DFT results

non-crystalline HfO₂ with 6.7 surface OH groups per square nanometer, reaction MoCl5 → MoCl4* + Cl* at a full inhibitor layer of butanethiol (bound by BuSH + OH* → C4H9S* + H2O; 3.3 per nm²), 1.19 nm² cell, gas at 10 Pa by transition-state theory on r2SCAN+rVV10 (remark: not checked against measurements; from a constrained structure, not a true saddle; one patch of a glass that a learned potential made; other bonds change too; the product can fall back, so it assumes a further step that takes 1 s; with estimated vibrations) => log₁₀ of the net reaction rate per surface site (s⁻¹) at 250 °C, side reactions ignored -7.8, log₁₀ of the net reaction rate per surface site (s⁻¹) at 400 °C, side reactions ignored -8.8, log₁₀ of the net reaction rate per surface site (s⁻¹) at 550 °C, side reactions ignored -9.7